Calculated properties

Heusler NbCo2Al in Fm-3m, Sb-for-Nb substitution (Sb_Nb), site fraction 1/8; DFT (r2SCAN); substitution energy 1.79 eV
tetragonal Pu2BiSb in P4/mmm; BEEF-vdW; net moment 2.54 μB/atom
monoclinic Rb2NaMnO4(010) surface in P2_1/m, slab thickness = 5.9 Å; HSEsol; computed band gap 3.56 eV
Li8NbO6 in R-3, N substituting for O, 8.33% N; DFT (r2SCAN); density of states within about 0.4 eV of the Fermi level 0.277 states/eV per atom
monoclinic ordered HfPtS1.5Se2.5 in Cm, freestanding sheet, 1-layer; rVV10; energy of formation -0.73 eV/atom
AgCuZnSnTe4 in I-4, Ga substituting for Zn, 1 in 5; DFT (PBEsol) (remark: doubtful); substitution energy 0.26 eV
monoclinic Pd3Au4Cu(010) surface in C2/m, slab thickness = 4.0 Å; DFT (PBEsol); density of states within about 0.2 eV of the Fermi level 0.851 states/eV per atom
tetragonal V3W3N4 in P4mm, neutral N-site vacancy (v_N) (site 3 of 4), 40-atom cell, chemical potentials of the pure elements; rev-vdW-DF2 (remark: doubtful: it includes the strain energy of another functional's geometry); defect formation energy 0.78 eV